Simulation summary

W4S6TeSe [Pm, monoclinic]
functional: rev-vdW-DF2
modulus of rigidity (Hill average): 38.29 GPa
VRH Young's modulus: 93.26 GPa
max. Γ phonon freq. (computed cell): 419.0 cm-1
W2S3Te–W2S3Se mixing energy (R3m endmembers as reference): -3.340 meV atom⁻¹
ν (Hill average): 0.218
orientationally averaged effective hole mass (harmonic average): 0.813 m₀

MnLiNaI3Br [P1, triclinic]
functional: HSE06
bulk modulus: 7 GPa